With DFT-r2SCAN, we obtain for neutral antisite Ti on the Mn sublattice in titanium manganese ruthenium silicide (TiMnRuSi) (F-43m) (32-atom cell) a density of states N(E) averaged over approximately E<sub>F</sub> ± 0.4 eV of 0.591 states/eV per atom, a spin polarisation in the vicinity of the Fermi level of -76.29 %, a net spin magnetic moment per cell of 4.883 Bohr magnetons and a highest spin magnetic moment among all atomic sites of 1.098 Bohr magnetons.
Calculations on the (101) face of strontium ruthenium zinc phosphide (SrRuZnP) (P4/nmm) (11.1 Å film) with vdW-DF2 yield a density of states N(E) averaged over approximately E<sub>F</sub> ± 0.2 eV of 0.512 states/eV per atom.